DFT results

CaV2In4 (I4/mmm) by r²SCAN (remark: not the ground state) -> N(E) within ~0.2 eV of E_F 0.667 states/eV per atom, spin polarization near the Fermi level 3.72 %, max. atomic spin moment m_s 2.401 Bohr magnetons
PdAg2Se (Cmcm) by HSE06 -> N(E) within ~0.2 eV of E_F 0.099 states/eV per atom
SnTe (Pm-3m), at 8 GPa by v2-sregTM -> N(E) within ~0.2 eV of E_F 0.607 states/eV per atom, average v_F 9.504 10⁵ m/s
BaAu2Si (R3m) by PBEsol -> N(E) within ~0.2 eV of E_F 0.533 states/eV per atom, average v_F 5.181 10⁵ m/s